Within r2SCAN ΔSCF on HSE06 geometries, a Si atom (bonded to 1 O at 1.62 Å and 3 Si at 2.32 to 2.34 Å; bonded to the added O; 3.2 Å into the Si from the interface) at interstitial O (charge 0; 2.0 Å into the Si from the interface) in a stack of SiO2 layer on the (110) surface of silicon (remark: atoms' shifts narrowly missed their lab check; one small model of the interface; the frozen core made Si's shifts 12% too large in test molecules) is found to have a core-level Si 2p binding-energy shift (relative to the same atom without the defect) of 0.73 eV.
Within r2SCAN ΔSCF on HSE06 geometries, a Si atom (bonded to 3 O at 1.62 to 1.69 Å and 1 Si at 2.38 Å; 1.3 Å from the defect's centre; 1.1 Å into the amorphous SiO2 from the SiO2/HfO2 interface nearest the channel's upper face) at an O vacancy (charge 0; 2.1 Å into the amorphous SiO2 from the SiO2/HfO2 interface nearest the channel's upper face) in a stack of HfO2 on SiO2/Si(001) (remark: atoms' shifts narrowly missed their lab check; one small model of the interface; the frozen core made Si's shifts 12% too large in test molecules) is found to have a core-level Si 2p binding-energy shift (relative to the same atom without the defect) of -0.72 eV.
A Si atom (bonded to 3 O at 1.62 to 1.68 Å and 1 Si at 2.60 Å; 1.4 Å from the defect's centre; 3.2 Å into the amorphous SiO2 from the interface) at an O vacancy (charge 0; 3.4 Å into the amorphous SiO2 from the interface) in a stack of m-HfO2(001) on a-SiO2 was studied in r2SCAN ΔSCF on HSE06 geometries (remark: atoms' shifts narrowly missed their lab check; one small model of the interface; the frozen core made Si's shifts 12% too large in test molecules), where its core-level Si 2p binding-energy shift (relative to the same atom without the defect) equals -0.71 eV.
A Si–C defect pair (Si_C–C_Si) in 4H-SiC (4H polytype, charge 0, on the Si site with 4 C at 1.88 to 1.89 Å and the C site with 4 Si at 1.88 to 1.90 Å, atom: Si with 1 C at 1.85 Å and 3 Si at 2.19 to 2.20 Å, part of the defect) was studied in HSE06 ΔSCF on r2SCAN geometries (remark: such values missed their lab check; the frozen core may make Si's shifts 10 to 20% too large), where its core-level Si 2p binding-energy shift (relative to the mean over Si's sites in the perfect crystal) equals -2.34 eV.